{"compound": "TiO2(110) (rutile, clean surface)", "system": "surface Ti atom (bonded to 5 O, and to Cl of the adsorbate; 1.0 Å below the adsorbate-free surface's top heavy atom) beside reacted SiMe3Cl (split into C3H9Si (on O) and Cl (on Ti)), surface concentration Γ = 0.87 nm⁻²", "method": "r²SCAN on r²SCAN+rVV10 geometries", "remark": "other products may be lower; less sure, as electrons probably drifted into a level that the hole pulls down", "Bader charge of Ti (with the core hole, counting its charge) [e]": 2.05}
{"compound": "clean C54-TiSi2(001)", "system": "surface Ti atom (bonded to 7 Si, and to N of the adsorbate; 0.2 Å above the adsorbate-free surface's top heavy atom) beside intact adsorbed ZrCp(NMe2)3, surface concentration Γ = 0.64 nm⁻²", "method": "r²SCAN on r²SCAN+rVV10 geometries", "remark": "the thin slab distorts; the surface is metastable, as it has a lower form; at best metastable, as a reacted form is lower", "Bader charge of Ti (ground state) [e]": 1.36, "Bader charge of Ti (with the core hole, counting its charge) [e]": 0.96}